Compound; Symmetry; System; Method; Remark; Result
Cd2Al2Te5; P-3m1; -; optB88-vdW; doubtful: it includes the strain energy of another functional's geometry; enthalpy of formation -0.4 eV/atom
BeAs2; C2/c; +1.6% biaxial (001) strain at constant perpendicular cell length; GGA-PBEsol; doubtful: the gap is so narrow that the bands may be inverted; orientationally averaged effective hole mass (harmonic average) 0.139 m_0
TaCoNiGa; P4/nmm; -; PET-OMat-S (machine-learned potential); -; V/N 13 Å³ per atom
hcp Al; P63/mmc; -0.8% uniaxial strain along [0001]; r²SCAN; -; "density of states within about 0.2 eV of the Fermi energy 0.390 states/eV per atom; mean Fermi velocity ⟨v_F⟩ 14.96 10⁵ m/s"